With PBE0, we obtain for ordered chalcopyrite ZnSnP$_{2}$ a frequency of the highest optical mode at Γ with LO–TO splitting of 371 cm^-1. In experiments on GaAs (F-43m), the zone-centre LO phonon is 292 cm⁻¹ (298 K, low electron density limit, Raman scattering). Calculations on zinc-blende GaAs with r²SCANh yield a frequency of the highest optical mode at Γ with LO–TO splitting of 292 cm^-1 and a wavenumber of the LO mode at the zone centre of 292 cm^-1. As measured, CuI (F-43m) has a zone-centre LO phonon of 18.6 meV. With BLYP, we obtain for marshite (CuI) a frequency of the highest optical mode at Γ with LO–TO splitting of 120 cm^-1 and a wavenumber of the LO mode at the zone centre of 120 cm^-1. With PBE+D3, we obtain for LiYF4 in I41/a a frequency of the highest optical mode at Γ with LO–TO splitting of 570 cm^-1. In experiments on TmTe (Fm-3m), the zone-centre LO phonon is 146 cm⁻¹ (IR reflectivity). Calculations on NaCl-type TmTe (4f electrons treated as valence) with BLYP (remark: the same as without the splitting, since it is a metal in BLYP) yield a frequency of the highest optical mode at Γ with LO–TO splitting of 99.1 cm^-1. In the lab, TlCl (Pm-3m) shows a zone-centre LO phonon of 158 cm⁻¹ (infrared reflectivity oscillator fit). With r²SCAN+D4, we obtain for TlCl in Pm-3m a frequency of the highest optical mode at Γ with LO–TO splitting of 163 cm^-1 and a wavenumber of the LO mode at the zone centre of 163 cm^-1. With PBE+U, we obtain for beta-MnS a frequency of the highest optical mode at Γ with LO–TO splitting of 333 cm^-1 and a wavenumber of the LO mode at the zone centre of 333 cm^-1. With r²SCAN, harmonic, we obtain for scheelite-type SrMoO4 in I41/a a frequency of the highest optical mode at Γ with LO–TO splitting of 917 cm^-1.